DFT results

HSE06 predicts that Hf on Zn's site with added H near the interface of amorphous Al2O3 on amorphous InGaZn4O7 (2.3 Å into the amorphous InGaZn4O7 from interface 1) (remark: one site in one model; not checked against measurements) has a H binding energy relative to interstitial H 6.9 Å into a-InGaZn4O7, positive if bound, E_F at the VBM of a-InGaZn4O7 of -0.72 eV, a binding energy (positive if bound) relative to interstitial H 6.9 Å into the amorphous InGaZn4O7, Fermi level at mid-gap of amorphous InGaZn4O7 of -0.72 eV and a hydrogen binding energy with respect to interstitial H 6.9 Å into amorphous InGaZn4O7 (positive = bound), Fermi level at the conduction-band minimum of amorphous InGaZn4O7 of -0.29 eV.